DFT results

According to r²SCAN, SrLa3Pd8 [P3m1] has an interband part of Im ε(ω) at a photon energy of 0.5 eV of 64, an interband part of Im ε(ω) at a photon energy of 0.75 eV of 42, an interband part of Im ε(ω) at a photon energy of 1 eV of 31, an interband part of Im ε(ω) at a photon energy of 1.25 eV of 31, an interband part of Im ε(ω) at a photon energy of 1.5 eV of 27 and an interband part of Im ε(ω) at a photon energy of 2 eV of 21.